{"formula": "Mo(321) with adsorbed SiC", "xc": "rev-vdW-DF2", "net Bader charge on the adsorbate [e]": -1.33, "work function change on adsorption (one adsorbate per 1.11 nm²) [eV]": 0.10, "highest harmonic wavenumber of the adsorbate [cm-1]": 548}
{"formula": "glassy Ga2O3", "case": "Ga atom (bonded to 4 O at 1.81 to 1.94 Å), defect-free quenched configuration #3", "xc": "r2SCAN with semicore states", "remark": "such values missed their lab check; a learned potential made the glass", "quadrupole coupling C_Q of ⁷¹Ga [MHz]": 23.9}